Calculated properties

cubic hafnium(IV) oxide
functional: WC
energy relative to the P21/c phase: 60.55 meV/atom